Q: What does r2SCAN give for the tungsten digermanide(100) surface [Pnma, No. 62] (film 6.4 angstroms in thickness)?
A: The density of states within about 0.2 eV of the Fermi level is 0.626 states/eV per atom.

Task: estimate the r2SCAN+SOC result for the Y₂ScGe₂(100) surface [P4/mbm, No. 127] (film 10.9 angstroms in thickness).
Answer: density of states within about 0.2 eV of the Fermi level 0.801 states/eV per atom

Task: estimate the r2SCAN+SOC result for the Sr₃RhN₃(0001) surface [P6₃/m, No. 176] (film 5.3 angstroms in thickness).
Answer: density of states within about 0.2 eV of the Fermi level 1.175 states/eV per atom

Q: What does HSE06 give for the Au₃Cu₂In(010) surface [Cmmm, No. 65] (film 12.9 angstroms in thickness)?
A: The density of states within about 0.2 eV of the Fermi level is 0.258 states/eV per atom.

Task: estimate the HSE06 result for Ti₂Ge [I4/mmm, No. 139].
Answer: density of states within about 0.2 eV of the Fermi level 0.739 states/eV per atom

Task: estimate the PBEsol result for the CoPtNi₂(100) surface [I4/mmm, No. 139] (film 9.0 angstroms in thickness).
Answer: density of states within about 0.2 eV of the Fermi level 1.371 states/eV per atom, spin polarisation near the Fermi level -73.80 % and largest spin moment on one atom 1.978 μB

Task: estimate the r2SCAN+SOC result for YZnGa₃ [I4mm, No. 107].
Answer: density of states within about 0.2 eV of the Fermi level 0.202 states/eV per atom

Q: What does PBEsol give for Hf₆Zr₂N [Fm3̄m, No. 225]?
A: The density of states within about 0.2 eV of the Fermi level is 1.024 states/eV per atom, the shear modulus (Hill average) is 52.90 GPa, the Young's modulus (Hill average) is 138.9 GPa, the elastic constant C11 is 164.9 GPa, the elastic constant C12 is 103.5 GPa and the elastic constant C44 is 76.16 GPa.

Q: What does HSE06 give for the Fe₄Pt₂Pd₃(100) surface [C2/m, No. 12] (film 4.0 angstroms in thickness)?
A: The density of states within about 0.2 eV of the Fermi level is 0.336 states/eV per atom, the spin polarisation near the Fermi level is -22.90 % and the largest spin moment on one atom is 3.568 μB.

Task: estimate the PBEsol result for the (100) surface of HfNiGe2 [P4/nmm] (3.8 Å film) (remark: doubtful).
Answer: density of states within about 0.2 eV of the Fermi level 0.836 states/eV per atom

Q: What does LDA give for a 2D sheet of Zr₃Se₄Te₂ [C2/m, No. 12] (1 layer thick)?
A: The density of states within about 0.2 eV of the Fermi level is 0.177 states/eV per atom.

Q: What does PBEsol give for Y₂IrSi₂ [P4/mbm, No. 127]?
A: The density of states within about 0.2 eV of the Fermi level is 0.495 states/eV per atom.

Task: estimate the LDA result for a 2D sheet of CoRe₂O₈ [P3̄m1, No. 164] (layer count 2).
Answer: density of states within about 0.2 eV of the Fermi level 0.483 states/eV per atom, spin polarisation near the Fermi level -100 % and largest spin moment on one atom 2.493 μB

Task: estimate the MGGAC result for the Mg₃IrGa₃Ge₂(101̄0) surface [P6̄2m, No. 189] (film 11.8 angstroms in thickness) (remark: doubtful).
Answer: density of states within about 0.2 eV of the Fermi level 0.315 states/eV per atom

Task: estimate the LDA result for the ordered In₀.₅Al₀.₅As₀.₅Sb₀.₅(100) surface [Pmmn, No. 59] (film 7.5 angstroms in thickness) (remark: doubtful).
Answer: density of states within about 0.2 eV of the Fermi level 0.456 states/eV per atom

Q: What does rMS-RPBEl give for the BaPtAl₂(001) surface [Cmcm, No. 63] (film 7.3 angstroms in thickness) (remark: doubtful)?
A: The density of states within about 0.2 eV of the Fermi level is 0.682 states/eV per atom.

Task: estimate the r2SCAN+rVV10 result for a 2D sheet of SbSe [C2/m, No. 12] (layer count 2).
Answer: density of states within about 0.2 eV of the Fermi level 0.037 states/eV per atom

Task: estimate the PBEsol result for the Ca₂Pd₃Sb₂(100) surface [C2/m, No. 12] (film 14.9 angstroms in thickness).
Answer: density of states within about 0.2 eV of the Fermi level 0.501 states/eV per atom

Task: estimate the optPBE-vdW result for Rh₃Ni [I4/mmm, No. 139].
Answer: density of states within about 0.2 eV of the Fermi level 1.562 states/eV per atom, mean Fermi velocity 3.040 10⁵ m/s, spin polarisation near the Fermi level -1.66 % and largest spin moment on one atom 0.273 μB

Task: estimate the r2SCAN+D3(BJ)-ATM result for the Ti₄VGa₅(101) surface [P4/mmm, No. 123] (film 8.1 angstroms in thickness) (remark: doubtful).
Answer: density of states within about 0.2 eV of the Fermi level 0.496 states/eV per atom, spin polarisation near the Fermi level 37.08 % and largest spin moment on one atom 1.566 μB

Task: estimate the r2SCAN+SOC result for the (110) surface of ZrTaC [C2/m] (6.1 Å film).
Answer: density of states within about 0.2 eV of the Fermi level 0.855 states/eV per atom

Q: What does HSE06 give for the (10-10) surface of Sc2Ni3Zn [P63/mmc] (4.3 Å film)?
A: The density of states within about 0.2 eV of the Fermi level is 0.442 states/eV per atom.

Q: What does PBEsol give for the SrIr₂CuGa₄(112̄0) surface [R3̄m, No. 166] (film 4.2 angstroms in thickness) (remark: doubtful)?
A: The density of states within about 0.2 eV of the Fermi level is 0.493 states/eV per atom.

Q: What does LDA give for the (110) surface of RuH [Fm-3m] (8.4 Å film)?
A: The density of states within about 0.2 eV of the Fermi level is 0.630 states/eV per atom.